With r2SCAN, we obtain for orthorhombic La3TaS7 in Cmcm, no. 63 (under biaxial strain of +1% in the (001) plane) an energy difference ΔE with respect to the unstrained lattice of 1.920 meV/atom and an average in-plane stress (tensile positive) of 1.328 GPa. Calculations on monoclinic BaFe2As4O14 in C2/c, no. 15 (cell parameters taken from BaFe2P4O14) with HSE06 yield a calculated band gap of 3.82 eV. With TPSS, we obtain for rhombohedral ordered Sc0.5In0.5N in R-3m, no. 166 a direction-averaged hole mass mh (harmonic mean) of 0.411 m_0. With r2SCAN+rVV10, we obtain for rhombohedral Sc2TiLaO6 in R3, no. 146 (remark: doubtful: it includes the strain energy of another functional's geometry) a formation enthalpy of -3.64 eV per atom.